Calculated properties

Task: estimate the r²SCAN result for the tetragonal Y3ScIn12 (114) surface (P4/mmm) (Y3ScIn12-terminated, with Y3ScIn12 beneath).
Answer: E_vac − EF 4.05 eV